crystal  symmetry  case  functional  remark  result
beta-SnTe  -  (001)-plane biaxial strain: +2%  DFT-PBEsol  -  E_strain 10.03 meV per atom; mean in-plane stress (negative in compression) 2.454 GPa
Al3ScN4  P-43m  +0.8% uniaxial strain along [110]  DFT-PBE  -  E_strain 0.488 meV per atom; uniaxial stress σ (positive in tension) 1.727 GPa
BiNb2Ge2Sb  P4mm  +1.6% biaxial strain in the (100) plane, other dimensions held  PET-MAD-S 1.6 (machine-learned potential)  -  E_strain 7.767 meV per atom; mean in-plane stress (negative in compression) 3.739 GPa
trigonal SnHfO4  P-3m1  (0001)-plane biaxial strain: -1%  DFT (LDA)  -  E_strain 3.575 meV per atom; mean in-plane stress (negative in compression) -4.514 GPa
Sb2SeTe2  -  isolated sheet, uniaxially strained by +1% along a shortest lattice vector  DFT-PBE  -  E_strain 0.564 meV per atom; 2D uniaxial stress σ (positive in tension) 0.602 N/m
rocksalt KI  -  -1.5% strain applied along the [110] axis  DFT-PBEsol  -  E_strain 0.359 meV per atom; uniaxial stress σ (positive in tension) -0.172 GPa
PdNi3Ge2Si2  Pm  +0.8% biaxial strain in the (100) plane  PBE+rVV10L  doubtful  E_strain 1.231 meV per atom
AgCuAl6  P4/mmm  +1.6% biaxial strain in the (001) plane  EAM (force field)  -  E_strain 2.762 meV per atom; mean in-plane stress (negative in compression) 1.623 GPa
Ga3AsSb2  P3m1  +1% biaxial strain in the (0001) plane  CHGNet 0.3.0 (machine-learned potential)  -  E_strain 0.806 meV per atom; mean in-plane stress (negative in compression) 0.468 GPa
tetragonal SnHfPb2O6  I4/m  (100)-plane biaxial strain: +0.8%  SevenNet-l3i5 (machine-learned potential)  -  E_strain 1.488 meV per atom; mean in-plane stress (negative in compression) 2.093 GPa
trigonal NbLiO3  -  +0.8% strain applied along the [0001] axis  DFT-PBEsol  -  E_strain 0.341 meV per atom; uniaxial stress σ (positive in tension) 1.583 GPa
tetragonal Co6FeMn  P4/mmm  (100)-plane biaxial strain: +1.2%  PET-OMat-S (machine-learned potential)  -  E_strain 2.202 meV per atom; mean in-plane stress (negative in compression) 1.763 GPa
WTe2  -  isolated sheet, ε_biax = +0.5% in plane  Stillinger-Weber (force field)  -  E_strain 0.589 meV per atom; mean in-plane stress (σxx + σyy)/2 (negative in compression) 0.507 N/m
rhombohedral YNaAsBr  R3m  under biaxial strain of +2% in the (0001) plane, other dimensions fixed  PET-OMAD-S (machine-learned potential)  -  E_strain 6.000 meV per atom; mean in-plane stress (negative in compression) 1.671 GPa
trigonal HgCdSTe  P3m1  +1.2% strain applied along the [0001] axis  AM05  -  E_strain 0.718 meV per atom; uniaxial stress σ (positive in tension) 0.773 GPa
trigonal AlY2InN4  P3m1  (0001)-plane biaxial strain: +0.5%  DFT-PBEsol  -  E_strain 0.330 meV per atom; mean in-plane stress (negative in compression) 0.732 GPa
trigonal ordered WS0.5Se1.5  P3m1  +1.5% strain applied along the [1-100] axis  GFN1-xTB (tight binding)  -  E_strain 2.269 meV per atom; uniaxial stress σ (positive in tension) 2.612 GPa
monoclinic ordered W0.5Mo0.5O3  P21  under biaxial strain of +2% in the (001) plane, other dimensions fixed  DFT-PBEsol  -  E_strain 4.165 meV per atom; mean in-plane stress (negative in compression) 3.384 GPa
MoSTe  R3m  +3% biaxial strain in the (0001) plane, other dimensions held  PBE+D3(BJ)  -  E_strain 22.80 meV per atom; mean in-plane stress (negative in compression) 5.865 GPa
tetragonal Sn2PbSrO6  I-42m  +2% strain applied along the [001] axis  MACE-MPA-0 (machine-learned potential)  -  E_strain 3.076 meV per atom; uniaxial stress σ (positive in tension) 3.494 GPa
monoclinic Al2Cu2SbPCl2  C2  (100)-plane biaxial strain: +0.8%  DFT-PBE  -  E_strain 0.747 meV per atom; mean in-plane stress (negative in compression) 0.631 GPa
BaTiO3  Amm2  -2.4% biaxial strain in the (100) plane  revPBE  -  E_strain 5.738 meV per atom; mean in-plane stress (negative in compression) -3.101 GPa
SnNb3Se2S6  -  isolated sheet, ε_biax = +1.5% in plane  MACE-MPA-0 (machine-learned potential)  -  E_strain 3.315 meV per atom; mean in-plane stress (σxx + σyy)/2 (negative in compression) 0.911 N/m
trigonal HgCdSSe  P3m1  -0.75% strain applied along the [11-20] axis  PET-OMat-S (machine-learned potential)  -  E_strain 0.203 meV per atom; uniaxial stress σ (positive in tension) -0.314 GPa